crystal, symmetry, case, functional, remark, result
(010) orthorhombic Al₃Cu₇Ag₂ surface, "Imm2, No. 44", film 11.1 angstroms in thickness, HISS, doubtful, density of states N(E) averaged over approximately E_F ± 0.2 eV 0.219 states/eV per atom
ScAgZn2, Fm-3m, "(110) surface, 9.0 Å film", HSE12s, -, density of states N(E) averaged over approximately E_F ± 0.2 eV 0.308 states/eV per atom
(100) tetragonal Al₂Co₂Ti surface, "I4mm, No. 107", film 11.2 angstroms in thickness, HSE06, -, density of states N(E) averaged over approximately E_F ± 0.2 eV 0.262 states/eV per atom; spin polarization ratio near the Fermi energy 35.69 %; largest local spin magnetic moment μ_spin 1.854 μ_B
(100) tetragonal SnNi₆Te₂ surface, "I4mm, No. 107", film 5.6 angstroms in thickness, HSE06, -, density of states N(E) averaged over approximately E_F ± 0.2 eV 0.405 states/eV per atom
(110) tetragonal FeZr₃ surface, "P4/mmm, No. 123", film 9.0 angstroms in thickness, MS-B86bl, -, density of states N(E) averaged over approximately E_F ± 0.2 eV 1.038 states/eV per atom; spin polarization ratio near the Fermi energy -0.36 %
trigonal AgIr₂Mg₆, "P3̄m1, No. 164", -, r²SCAN+SOC, -, density of states N(E) averaged over approximately E_F ± 0.2 eV 0.405 states/eV per atom
monoclinic Mo₄V, "C2/m, No. 12", -, rev-vdW-DF2, -, density of states N(E) averaged over approximately E_F ± 0.2 eV 0.542 states/eV per atom
(112̄0) rhombohedral GaLa₂Te surface, "R3̄m, No. 166", film 10.8 angstroms in thickness, PBEsol, -, density of states N(E) averaged over approximately E_F ± 0.2 eV 0.772 states/eV per atom